* monoclinic CrRu5(010) slab (Cm, monoclinic), 4.0 Å thick: PET-OMat-S (machine-learned potential) surface energy 2.94 J/m2
* tetragonal Sn3Sb2As(110) slab (I4/mmm, tetragonal), 12.0 Å thick: SCAN+rVV10 (remark: doubtful: it includes the strain energy of another functional's geometry) surface energy 0.45 J/m2
* In2Te3 (R-3c), (0001) surface, 10.0 Å film: BLYP (remark: doubtful: it includes the strain energy of another functional's geometry) surface energy -0.11 J/m2
* monoclinic Y3Ag8(100) slab (C2/m, monoclinic), 9.1 Å thick: r²SCAN surface energy 1.11 J/m2
* monoclinic KCl2(010) slab (C2/m, monoclinic), 4.3 Å thick: PET-OMat-S (machine-learned potential) surface energy 0.20 J/m2
* tetragonal U2Pt2In(100) slab (P42/mnm, tetragonal), 3.7 Å thick: SevenNet-0 (machine-learned potential) surface energy 1.26 J/m2
* orthorhombic Sc3CuO(110) slab (Cmcm, orthorhombic), 12.5 Å thick: GGA-PBEsol surface energy 1.54 J/m2
* rhombohedral Li4SrBi2(11-20) slab (R-3m, rhombohedral), 4.8 Å thick: HSE surface energy 0.53 J/m2